DFT results

r2SCAN gives diffusion of the interstitial C along the Σ3 (111)[1-10] symmetric tilt grain boundary in CsCl-type NiAl (remark: not checked against measurements) a point-defect segregation energy from bulk NiAl (negative if exothermic) of -1.32 eV.